Calculated properties

Crystal & Space group & Functional & Result \\
\hline
Ba5Au4Zn & P4/mmm, No. 123 & DFT-r2SCAN & unscreened plasma energy of free electrons 4.26 eV; least unscreened plasma energy over polarisations 4.17 eV; lowest plasmon 2.89 eV; width of clear window above plasmon 0.00 eV; plasmonic quality −ε1/ε2 at 633 nm 0.47; sunlight absorbed by an opaque piece 44 % \\
RhPt3Al2 & Pmc2_1, No. 26 & DFT-r2SCAN & unscreened plasma energy of free electrons 3.38 eV; least unscreened plasma energy over polarisations 2.92 eV; lowest plasmon 21.73 eV; plasmonic quality −ε1/ε2 at 633 nm 0.12; sunlight absorbed by an opaque piece 39 %; daylight through a 10 nm film 21 % \\
LaGe & Cmcm, No. 63 & DFT-r2SCAN & unscreened plasma energy of free electrons 2.94 eV; least unscreened plasma energy over polarisations 2.48 eV; lowest plasmon 13.20 eV; sunlight absorbed by an opaque piece 53 %; daylight through a 10 nm film 31 %; width of hyperbolic range 0.00 eV \\
Y2RhIr3Ge4 & P-4m2, No. 115 & DFT-r2SCAN & unscreened plasma energy of free electrons 3.92 eV; least unscreened plasma energy over polarisations 2.25 eV; lowest plasmon 18.86 eV; plasmonic quality −ε1/ε2 at 633 nm 0.14; sunlight absorbed by an opaque piece 43 %; daylight through a 10 nm film 29 % \\
Hf5Rh2In4 & Pbam, No. 55 & DFT-r2SCAN & unscreened plasma energy of free electrons 2.73 eV; least unscreened plasma energy over polarisations 1.09 eV; lowest plasmon 14.28 eV; sunlight absorbed by an opaque piece 43 %; daylight through a 10 nm film 20 %; width of hyperbolic range 0.05 eV \\
TaNbB3 & Cmcm, No. 63 & DFT-r2SCAN & unscreened plasma energy of free electrons 5.81 eV; least unscreened plasma energy over polarisations 4.95 eV; lowest plasmon 23.55 eV; plasmonic quality −ε1/ε2 at 633 nm 0.28; sunlight absorbed by an opaque piece 35 %; daylight through a 10 nm film 25 % \\
Sr2Ir2Si & C2/c, No. 15 & DFT-r2SCAN & unscreened plasma energy of free electrons 2.32 eV; least unscreened plasma energy over polarisations 1.45 eV; lowest plasmon 12.60 eV; sunlight absorbed by an opaque piece 53 %; daylight through a 10 nm film 32 %; width of hyperbolic range 0.00 eV \\
Y2Ir9B6 & P6/mmm & DFT-r2SCAN & unscreened plasma energy of free electrons 4.12 eV; least unscreened plasma energy over polarisations 3.99 eV; lowest plasmon 23.09 eV; sunlight absorbed by an opaque piece 52 %; daylight through a 10 nm film 34 %; width of hyperbolic range 0.00 eV \\